Simulation summary

crystal & space group & theory & result \\
\hline
SrCa2PbBr8 & P2/m & HSE06 & calculated lowest direct bandgap 4.70 eV; bandgap calculated with spin–orbit coupling (SOC) 3.84 eV; calculated direct gap Eg,dir with spin-orbit coupling included 3.91 eV \\
NaCaAlSi2O7 & Cmm2 & HSE06 & calculated lowest direct bandgap 6.77 eV; bandgap calculated with spin–orbit coupling (SOC) 6.46 eV \\
C17H18OS2 & Iba2 & HSE06 & calculated lowest direct bandgap 4.37 eV; bandgap calculated with spin–orbit coupling (SOC) 4.37 eV \\
K5CmO5 & C2/m & HSE06 & calculated lowest direct bandgap 1.57 eV; bandgap calculated with spin–orbit coupling (SOC) 1.62 eV \\